DFT results

Q: What does SevenNet-0+D3(BJ) (machine-learned potential) give for a neutral S vacancy (V_S) in SnHfSSe3 (P3m1) (supercell size: 24 atoms, reference: pure elements)?
A: The ΔE_f is 3.6 eV.

Q: What does MACE-MPA-0 (machine-learned potential) give for a neutral Ga vacancy (V_Ga) in Al3GaO6 (R3) (supercell size: 40 atoms, reference: pure elements)?
A: The ΔE_f is 8.8 eV.

Task: estimate the r²SCAN result for a neutral C vacancy (V_C) in HfTi2CN2 (P-3m1) (supercell size: 24 atoms, reference: pure elements).
Answer: ΔE_f 1.8 eV

Q: What does PBEsol give for a neutral O vacancy (site 2 of 6) in monoclinic WO3 (P21/c) (32-atom cell, W-rich) (remark: doubtful: the cells may differ in a second way, such as a distortion that only some of them made, so their differences needn't come from the stated change)?
A: The ΔE_f is 1.4 eV.

Q: What does LDA give for a neutral interstitial F atom (F_i) in AlInO3 (R3c) (supercell size: 40 atoms, reference: pure elements) (remark: doubtful: it includes the strain energy of another functional's geometry)?
A: The ΔE_f is 1.3 eV.

Q: What does PBEsol give for a neutral vanadium vacancy (Vac_V) in V2MgO6 (C2/m) (supercell size: 27 atoms, reference: pure elements) (remark: doubtful)?
A: The ΔE_f is 11.0 eV.

Task: estimate the optB88-vdW result for neutral antisite Si on the Sn sublattice (Si_Sn) (next to 1 Ge and 3 Si) in SnGeSi (P3m1) (supercell size: 24 atoms, reference: pure elements) (remark: doubtful: it includes the strain energy of another functional's geometry).
Answer: ΔE_f -0.2 eV

Q: What does MACE-MPA-0+D3(BJ) (machine-learned potential) give for a neutral W vacancy (V_W) in hexagonal WSi2 (W-rich limit, 27-atom supercell)?
A: The ΔE_f is 2.8 eV.

Task: estimate the r²SCAN result for a neutral Cu vacancy (V_Cu) in infinite-layer CuCaO2 (supercell size: 32 atoms, reference: pure elements) (remark: doubtful).
Answer: ΔE_f 1.5 eV

Q: What does PBEsol give for a neutral Ga vacancy (V_Ga) in GaAs (Ga-rich limit, 32-atom supercell) (remark: doubtful)?
A: The ΔE_f is 3.3 eV.

Q: What does r²SCAN give for a neutral O vacancy (Vac_O) (next to 2 Ti and 1 V) in VTi2HfO8 (P2/m) (supercell size: 24 atoms, reference: pure elements) (remark: doubtful: it includes the strain energy of another functional's geometry)?
A: The ΔE_f is 4.8 eV.

Task: estimate the PBE result for neutral antisite P on the Ga sublattice (P_Ga) (site 4 of 4) in Ga4In2PSb5 (Pm) (supercell size: 24 atoms, reference: pure elements).
Answer: ΔE_f 1.6 eV

Task: estimate the r²SCAN result for a neutral N vacancy (V_N) (next to 6 Y) in AlScY2N4 (R3m) (supercell size: 32 atoms, reference: pure elements).
Answer: ΔE_f 4.4 eV

Task: estimate the PBEsol result for neutral antisite Sb on the Al sublattice (Sb_Al) in AlInSb2 (R3m) (supercell size: 28 atoms, reference: pure elements) (remark: doubtful).
Answer: ΔE_f 1.3 eV

Task: estimate the rev-vdW-DF2 result for neutral interstitial O (O_i) in zircon-type ThSiO4 (supercell size: 36 atoms, reference: pure elements) (remark: doubtful: it includes the strain energy of another functional's geometry).
Answer: ΔE_f 1.4 eV

Q: What does PBE give for a neutral Rb vacancy (V_Rb) in vacancy-ordered double perovskite WRb2Cl6 (Fm-3m) (supercell size: 36 atoms, reference: pure elements) (remark: doubtful: it includes the strain energy of another functional's geometry)?
A: The ΔE_f is 2.5 eV.